Calculated properties

In the lab, CuAlSe2 (I-42d) shows a bulk modulus of 84 GPa (chalcopyrite). PET-OMAD-S (machine-learned potential) gives chalcopyrite CuAlSe2 (I-42d) a bulk modulus B of 70 GPa. PET-MAD-S 1.6 (machine-learned potential) predicts that the hafnium rhodium zinc silicide HfRh4Zn2Si (P4/mmm, tetragonal) has a bulk modulus B of 202 GPa.